rutile-type zirconium(IV) oxide
functional: DFT-PBEsol
softest optical mode frequency at q = 0 (negative if unstable): 111.6 cm-1
average lattice thermal conductivity at 300 K: 16.96 W m-1 K-1
in-plane (⊥ c) lattice thermal conductivity at 300 K: 15.14 W m-1 K-1
c-axis phonon thermal conductivity κ_ph at T = 300 K: 20.61 W m-1 K-1
κ_l,avg (300 K, no isotope scattering): 17.19 W m-1 K-1
expt.: ZrO2 (phase not stated): thermal conductivity = 0.0209 W/(cm K), thermal conductivity = 2 W/(m K) (273 to 1473 K)

ordered Cs1.5K0.5Se (P-4m2)
functional: DFT (r2SCAN)
softest optical mode frequency at q = 0 (negative if unstable): 38.85 cm-1
average lattice thermal conductivity at 300 K: 0.532 W m-1 K-1
in-plane (⊥ c) lattice thermal conductivity at 300 K: 0.553 W m-1 K-1
c-axis phonon thermal conductivity κ_ph at T = 300 K: 0.489 W m-1 K-1
κ_l,avg (300 K, no isotope scattering): 0.532 W m-1 K-1

WNi3Zn2 (P4/mmm)
functional: DFT-PBEsol
softest optical mode frequency at q = 0 (negative if unstable): 95.85 cm-1
phonon-limited basal-plane resistivity at 300 K: 11.52 uOhm cm
ρ_c (phonon-limited, 300 K): 11.81 uOhm cm
total EPC strength λ: 0.255
electron mean free path (EMFP) at 300 K: 10.03 nm

monoclinic diarsenic tritelluride, under biaxial strain of -1% in the (001) plane
functional: rVV10
softest optical mode frequency at q = 0 (negative if unstable): 37.66 cm-1

CuCdAlTe3 (Cm)
functional: DFT-PBEsol
softest optical mode frequency at q = 0 (negative if unstable): 39.86 cm-1

Ta3ZrW2 (P4/mmm)
functional: hybrid DFT (HSE06)
softest optical mode frequency at q = 0 (negative if unstable): 50.85 cm-1

RbTlGeCl5Br (Imm2)
functional: DFT-PBEsol
softest optical mode frequency at q = 0 (negative if unstable): 17.47 cm-1
ε_∞ (isotropic average): 3.773
directionally averaged long-wavelength refractive index: 1.942

MnCo2Pd (P4mm), at a pressure of 6 GPa
functional: PET-OMat-S (machine-learned potential)
softest optical mode frequency at q = 0 (negative if unstable): 118.4 cm-1